## LaRhPdGe2 in P4/nmm, tetragonal
DFT (r2SCAN) results
N(EF): 0.57 per eV per atom

## Ca3Ni2Zn7 in R-3m, rhombohedral
DFT (r2SCAN) results
N(EF): 0.54 per eV per atom

## Ni4CBi2 in I4/mmm, tetragonal
DFT (r2SCAN) results
N(EF): 0.47 per eV per atom

## Ag8Ga2Al in C2/m, monoclinic
DFT (r2SCAN) results
N(EF): 0.27 per eV per atom

## Th3P4-type La3Te4
r2SCAN+rVV10 results
N(EF): 0.89 per eV per atom

## Zr6CuAg in I4/mmm, tetragonal
DFT (r2SCAN) results
N(EF): 0.61 per eV per atom

## Sr2YScSe4 in P2/m, monoclinic
r2SCAN+rVV10 results
N(EF): 0.44 per eV per atom

## Sc2Mg2Ag in I4/mmm, tetragonal
DFT (r2SCAN) results
N(EF): 0.68 per eV per atom

## MnZn3 in P6_3/mmc, hexagonal
DFT (r2SCAN) results
N(EF): 0.39 per eV per atom

## K3Tl2O4 in C2/c, monoclinic
DFT (r2SCAN) results
N(EF): 0.19 per eV per atom

## Ba3RhAg in P2_1/m, monoclinic
DFT (r2SCAN) results
N(EF): 0.61 per eV per atom

## PdAsSe in P2_1/c, monoclinic
DFT (r2SCAN) results
N(EF): 0.42 per eV per atom